Simulation summary

Within rSCAN, a neutral phosphorus monovacancy (V$_\text{P}$) in PdSi$_{3}$P$_{4}$ (I$\bar{4}$2m, #121) (32 atoms per supercell, pure elements as reference) (remark: doubtful: it includes the strain energy of another functional's geometry) is found to have a formation energy of 1.36 eV.

Within DFT-r2SCAN, a neutral barium monovacancy (V$_\text{Ba}$) in NiFeBaP$_{2}$ (C2, #5) (30 atoms per supercell, pure elements as reference) is found to have a formation energy of 3.11 eV.

Within rVV10, a neutral molybdenum monovacancy (V$_\text{Mo}$) (next to 2 Mo, 2 Nb and 4 Ti) in Mo$_{5}$NbTi$_{2}$ (I4/mmm, #139) (32 atoms per supercell, pure elements as reference) (remark: doubtful: it includes the strain energy of another functional's geometry) is found to have a formation energy of 2.52 eV.

Within r2SCAN+D4, neutral gold on the zinc site (Au$_\text{Zn}$) in Zn$_{2}$Au$_{2}$Mg$_{3}$ (Cmmm, #65) (28 atoms per supercell, pure elements as reference) is found to have a formation energy of -0.77 eV.

Within DFT-HSE06, a neutral argon interstitial (Ar$_\text{i}$) in CoIrSr$_{2}$Si$_{2}$ (P$\bar{4}$m2, #115) (24 atoms per supercell, pure elements as reference) (remark: doubtful: it includes the strain energy of another functional's geometry) is found to have a formation energy of 1.93 eV.

Within PET-OMat-S (machine-learned potential), a neutral sulfur monovacancy (V$_\text{S}$) (site 1 of 2) in Mn$_{2}$LaBaS$_{5}$ (P4/mmm, #123) (36 atoms per supercell, pure elements as reference) (remark: not the ground state) is found to have a formation energy of 2.22 eV.

Within PET-OMat-S (machine-learned potential), a neutral copper monovacancy (V$_\text{Cu}$) (9-fold site) in Cu$_{3}$Sr$_{5}$ (Fmmm, #69) (in the copper-rich limit, using a cell of 32 atoms) is found to have a formation energy of 0.49 eV.

A neutral yttrium monovacancy (V$_\text{Y}$) (8-fold site) in GaRu$_{4}$Y$_{5}$ (P4/mmm, #123) (40 atoms per supercell, pure elements as reference) was studied in DFT-PBEsol, where its formation energy equals 5.41 eV.

A neutral iodine monovacancy (V$_\text{I}$) in RbGeBr$_{2}$I (P2$_{1}$/m, #11) (30 atoms per supercell, pure elements as reference) was studied in BEEF-vdW (remark: doubtful: it includes the strain energy of another functional's geometry), where its formation energy equals 2.21 eV.

Neutral aluminum on the phosphorus site (Al$_\text{P}$) (site 5 of 7) in Al$_{5}$GaInP$_{7}$ (R3m, #160) (42 atoms per supercell, pure elements as reference) was studied in SevenNet-0 (machine-learned potential), where its formation energy equals 2.52 eV.

Within DFT-HSE06, the neutral germanium self-interstitial (Ge$_\text{i}$) in AuLaCaGe (F$\bar{4}$3m, #216) (32 atoms per supercell, pure elements as reference) (remark: doubtful: it includes the strain energy of another functional's geometry) is found to have a formation energy of 1.77 eV.

A neutral selenium monovacancy (V$_\text{Se}$) (6-fold site) in Sn$_{3}$Se$_{4}$ (R$\bar{3}$m, #166) (in the selenium-rich limit, using a cell of 28 atoms) was studied in r2SCAN+rVV10, where its formation energy equals 1.34 eV.